Calculations on C$_4$H$_{14}$CdCl$_2$N$_2$O$_5$S [P2$_1$, #4] with r2SCAN+rVV10 yield an elastic tensor component C$_{44}$ of 7.4 GPa, an elastic tensor component C$_{55}$ of 18.2 GPa, an elastic tensor component C$_{66}$ of 9.8 GPa, an elastic tensor component C$_{15}$ of 1.4 GPa, an elastic tensor component C$_{25}$ of -0.4 GPa and an elastic tensor component C$_{35}$ of 8.7 GPa.

With r2SCAN meta-GGA, we obtain for O$_6$PdSr$_2$Zr [P2$_1$/c, #14] an elastic tensor component C$_{44}$ of 72.8 GPa, an elastic tensor component C$_{55}$ of 73.8 GPa, an elastic tensor component C$_{66}$ of 99.1 GPa, an elastic tensor component C$_{15}$ of -5.5 GPa, an elastic tensor component C$_{25}$ of -3.5 GPa and an elastic tensor component C$_{35}$ of 8.7 GPa.

With r2SCAN meta-GGA, we obtain for NiPtRhZn [I$\bar{4}$m2, #119] a heat of formation of -0.29 eV atom⁻¹.

Calculations on Ca$_3$InMg [Cmcm, #63] with r2SCAN meta-GGA yield a hyperbolic spectral bandwidth Δ(ħω) of 0.00 eV and an average imaginary part of the interband relative permittivity (800–2500 nm) of 38.

With r2SCAN meta-GGA, we obtain for Ga$_4$Ni$_4$Sr$_3$ [I$\bar{4}$3m, #217] a number of 3d electrons per nickel atom in filled states of 8.9, an occupied Ni 3d band center relative to the Fermi level of -1.82 eV, a number of 4s electrons per gallium atom in filled states of 1.5, an occupied Ga 4s band center relative to the Fermi level of -6.31 eV, a number of 4p electrons per gallium atom in filled states of 2.7 and an occupied Ga 4p band center relative to the Fermi level of -2.14 eV.

With r2SCAN meta-GGA, we obtain for MnPd3Al4 [P4/mmm] a mean atoms-in-molecules (AIM) charge on Mn of -0.50 e, a mean atoms-in-molecules (AIM) charge on Pd of -1.82 e and a mean atoms-in-molecules (AIM) charge on Al of 1.49 e.

With HSE06 hybrid DFT, we obtain for Al$_{22}$GdO$_{34}$ [P$\bar{1}$, #2] a calculated bandgap energy of 1.49 eV.

With r2SCAN meta-GGA, we obtain for Mo$_2$TaV [P4/mmm, #123] a modulus of rigidity of 67.3 GPa, a Young's modulus (Y) of 184 GPa, a lateral contraction ratio ν of 0.37, a calculated density of 11.3 g/cm³, a bulk modulus B of 237 GPa and a universal anisotropy index A^U of 1.0.